Computed values

Compound	System	Method	Remark	-3/-4 trap level above the valence band edge of 4H-SiC [eV]
Si vacancy near the interface of a SiO2 layer on 4H-SiC(11-20)	site coordinated to 4 C in the 4H-SiC layer, at a distance of 3.8 Å from interface 1	TASK	one site in one model; one charge is only metastable; the same calculation in HSE06 missed its lab check	3.11